Simulation summary

1. WPt₂Ni₂ [C2/m]: r²SCAN V/N 13.4 Å³ per atom